Computed values

r2SCAN+rVV10 run on NaSnN (space group #186) finished: ε(0) = 12
HSE06 run on MgZnSb4 (space group #14) finished: computed direct gap Eg^dir = 0.78 eV
r2SCANh run on CuV2O6 (space group #2) finished: average volume per atom = 12 Å³/atom
HSE06, with r2SCAN's spin-orbit correction run on BaAs2O6 (space group #162), wavelength: 193, thickness: 2000, diameter: 80, bias: 5, gap: HSE06, bands: semilocal finished: computed photodiode Eg = 5.59 eV
r2SCAN run on BaLu2O4 (space group Cmcm) finished: net magnetic moment μ = 0.0 Bohr magnetons per atom
r2SCAN+rVV10 run on Nb2Co2InSb (space group #115) finished: net magnetic moment μ = 0.0 Bohr magnetons per atom
r2SCAN run on CsAlSn4Ge (space group Fdd2), (011) surface finished: surface energy σ = 0.4 J m⁻²
r2SCAN with the gap of HSE06, with independent particles run on Ga2MoN4 (space group #148) finished: largest principal refractive index at 532 nm = 2.65
r2SCAN+rVV10 run on Sr2ThSi2O8 (space group R-3m) finished: average volume per atom = 13 Å³/atom
r2SCAN run on HgF2 (space group #136) finished: crystal density = 7.91 g cm⁻³, formation energy with respect to competing phases = 50 meV/atom, E_coh = 2.30 eV/atom; vs experiment: HgF2 (Fm-3m): cohesive energy = 2.25 eV per atom (heats of formation)
r2SCAN run on TiSnO4(1 0 0) (space group #61) finished: surface energy σ = 1.2 J m⁻²
r2SCAN+rVV10 run on AgCuHgZnBr6 (space group C2) finished: crystal density = 5.34 g cm⁻³, formation energy with respect to competing phases = 37 meV/atom, E_coh = 2.45 eV/atom